With DFT-PBEsol, we obtain for BiSb (space group Fm-3m) an atomic volume of 31.1 Å^3/atom. Calculations on ordered Sn$_{0.75}$Ge$_{0.25}$O$_2$ (space group I-42m) (-1.2% (001) biaxial strain) with DFT-PBE yield a calculated E$_g$ of 1.20 eV. Calculations on InCu$_2$ScO$_4$ (space group P-3m1) with DFT-HSE06 yield a calculated minimum direct band gap of 3.112 eV. With DFT-r2SCAN, we obtain for half-Heusler yttrium palladium bismuthide an atomic volume of 25.0 Å^3/atom.